DFT results

formula  space group  system  functional  remark  ¹⁷O HFC principal value A_ii (lowest in magnitude) [MHz]  ¹⁷O HFC principal value A_ii (second largest in magnitude) [MHz]  oxygen-17 hyperfine interaction tensor eigenvalue farthest from zero [MHz]  core-polarisation term of the isotropic ¹⁷O HFCC [MHz]
α-Al2O3  R-3c  Mg_Al-Zn_Al pair, charge +1, spin 3/2, about C1 symmetry, nucleus: O with 3 Al at 1.88 to 1.99 Å and 1 Zn at 2.07 Å, 4.72 Å from the atom with the most spin  HSE06  -  3.57  3.87  -39.2  12.1
m-HfO2  -  Lu_Hf defect, charge +1, spin 1, about C1 symmetry, nucleus: O with 2 Hf at 2.14 to 2.17 Å and 1 Lu at 2.35 Å, with the most spin  HSE06  a lower, rearranged state exists  38.0  38.3  -142  50.9
monoclinic ZrO2  -  Nb_Zr-Sc_Zr pair, charge +1, spin 1/2, about C1 symmetry, nucleus: O with 3 Zr at 2.06 to 2.23 Å, 2.61 Å from the atom with the most spin  HSE06  a lower, rearranged state exists  -2.26  -2.81  -44.0  11.7